We ran r²SCAN+U on BaBi2CoO10P2 (space group P21/c, No. 14) and found that its conduction-band effective mass along b is 0.71 m0, its effective mass of electrons along the crystallographic c axis is 2.5 m0 and its effective electron mass along a* is 49 m0.
We ran r²SCAN+rVV10 on C10H16O4 (space group P21, No. 4) and found that its effective electron mass at 4° to the [10−1] direction is 2.8 m0 and its effective electron mass at 11° to the [101] direction is 7.7 m0.
When C5H6ClN3O2 (space group P-1) is calculated with r²SCAN+rVV10, the me* at 36° from b is 2.3 m0, the me* at 35° from the (100) plane normal is 8.4 m0 and the electron mass 5° off the ab-plane normal is 16 m0.
We ran r²SCAN on In2K2Rb4O5 (space group C2/m, No. 12) and found that its me* (⊥ ab) is 0.23 m0, its a-axis electron effective mass is 1.4 m0 and its conduction-band effective mass along b is 2.5 m0.
When ScCdRbCl6 (space group P-31c, No. 163) is calculated with r²SCAN+rVV10, the effective mass of electrons in the (001) plane is 2.7 m0.
We ran r²SCAN on Hf2V2O12S (space group Cc, No. 9) and found that its effective mass of electrons along the crystallographic c axis is 1.1 m0 and its conduction-band effective mass along b is 1.7 m0.
We ran r²SCAN+rVV10 on C12H15Cl3 (space group P-1, No. 2) and found that its me* at 6° from b is 2.2 m0, its electron effective mass along a direction 19° from [100] is 3.3 m0 and its electron mass 6° off the ab-plane normal is 10 m0.
We ran r²SCAN+U+rVV10 on MnPb3Cl8 (space group C222, No. 21) and found that its effective mass of electrons along the crystallographic c axis is 0.31 m0, its a-axis electron effective mass is 0.38 m0 and its conduction-band effective mass along b is 2.2 m0.